Computed values

We ran ωB97X-V on the reactant complex of the gas-phase ligand exchange Mo(N(CH3)2)4 + AlCl3 → Mo(N(CH3)2)3Cl + Al(N(CH3)2)Cl2 (singlet) (remark: spin-contaminated) and found that its Mo-N distance (bond that the reaction breaks) is 2.19 Å, its Mo-N Mayer bond order (bond that the reaction breaks) is 0.48, its Al-Cl distance (bond that the reaction breaks) is 2.17 Å, its Al-Cl Mayer bond order (bond that the reaction breaks) is 0.92, its Mo-Cl distance (bond that the reaction forms) is 2.98 Å and its Mo-Cl Mayer bond order (bond that the reaction forms) is 0.30.

We ran ωB97X-D3(BJ) on Mo(N(CH3)2)4(g) + N2H4(g) → Mo(N(CH3)2)3(NH2NH)(g) + HN(CH3)2(g) and found that its Mo-N distance (new bond in the first product) is 2.01 Å, its Mo-N Mayer bond order (new bond in the first product) is 1.28, its Hirshfeld charge on the Mo in the first product is 0.62 e, its H-N distance (new bond in the second product) is 1.01 Å and its H-N Mayer bond order (new bond in the second product) is 0.98.

We ran B3LYP-D4/C-PCM on the second transition state in the aqueous cleavage of the Mo-N bond of MoO2(OH)-NHMoO2OH (a cluster model of the oxidised surface of a nitride of Mo) by HF with H3O⁺ (3 further explicit waters, etchant at 1 mol/L, its parts already together, a path on which the metal first binds the new group; at this point: Mo-N breaks) and found that its Mo-N distance (bond to the leaving group) is 2.934 Å and its magnitude of the imaginary frequency is 64 cm-1.

When the gas-phase ligand exchange MoOCl4 + Al(N(CH3)2)3 → MoO(N(CH3)2)Cl3 + Al(N(CH3)2)2Cl is calculated with ωB97X-D3(BJ), the Mo-N distance (new bond in the first product) is 1.86 Å, the Mo-N Mayer bond order (new bond in the first product) is 1.27, the Hirshfeld charge on the Mo in the first product is 0.80 e, the Al-Cl distance (new bond in the second product) is 2.10 Å, the Al-Cl Mayer bond order (new bond in the second product) is 1.13 and the Hirshfeld charge on the Al in the second product is 0.57 e.

We ran ωB97X-D3(BJ) on the transition state of the gas-phase ligand exchange Mo(N(CH3)2)4 + Si2H6 → MoH(N(CH3)2)3 + CH3N(CH3)SiH2SiH3 (singlet path) and found that its Mo-N distance (breaking bond) is 2.12 Å, its Mo-N Mayer bond order (breaking bond) is 0.53, its Si-H distance (breaking bond) is 1.62 Å, its Si-H Mayer bond order (breaking bond) is 0.52, its Mo-H distance (forming bond) is 1.88 Å and its Mo-H Mayer bond order (forming bond) is 0.35.

We ran ωB97X-D3(BJ) on the transition state of the gas-phase reaction Mo(N(CH3)2)4 + Si(NH2)4 → Mo(NHSi(NH2)3)(N(CH3)2)3 + HN(CH3)2 (singlet path; second reactant: a molecular model of an amino group; surface modeled: silicon nitride) (remark: another of the model's groups binds in the highest saddle, which may lie too low) and found that its Mo-N distance (breaking bond) is 2.24 Å, its Mo-N Mayer bond order (breaking bond) is 0.51, its H-N distance (breaking bond) is 1.21 Å, its H-N Mayer bond order (breaking bond) is 0.53, its Mo-N distance (forming bond) is 2.33 Å and its Mo-N Mayer bond order (forming bond) is 0.40.

When the reactant complex of the gas-phase ligand exchange Mo((CH3)3CN)2(N(CH3)2)2 + SiH2Cl2 → Mo((CH3)3CN)2(N(CH3)2)Cl + SiH2ClN(CH3)2 (singlet) is calculated with ωB97X-D3(BJ), the Mo-N distance (bond that the reaction breaks) is 2.12 Å, the Mo-N Mayer bond order (bond that the reaction breaks) is 0.56, the Si-Cl distance (bond that the reaction breaks) is 2.11 Å, the Si-Cl Mayer bond order (bond that the reaction breaks) is 0.94, the Mo-Cl distance (bond that the reaction forms) is 3.07 Å and the Mo-Cl Mayer bond order (bond that the reaction forms) is 0.25.

We ran ωB97X-V on the reactant complex of the gas-phase reaction Mo(N(CH3)2)4 + cyclo[NHSiH2NHSiH2] → Mo(cyclo[NSiH2NHSiH2])(N(CH3)2)3 + HN(CH3)2 (singlet; second reactant: a molecular model of a silazane ring of two Si; surface modeled: silicon nitride) and found that its Mo-N distance (bond that the reaction breaks) is 2.16 Å, its Mo-N Mayer bond order (bond that the reaction breaks) is 0.55, its H-N distance (bond that the reaction breaks) is 1.01 Å, its H-N Mayer bond order (bond that the reaction breaks) is 0.90, its Mo-N distance (bond that the reaction forms) is 2.38 Å and its Mo-N Mayer bond order (bond that the reaction forms) is 0.33.